Simulation summary

r²SCAN run on Sn2TeS(0 1 2) surface (P2_1/m) finished: surface energy = 0.21 J/m2
r²SCAN run on Y3Ni6Al2(5 1 0) surface (Im-3m), no spin finished: surface energy = 1.70 J/m2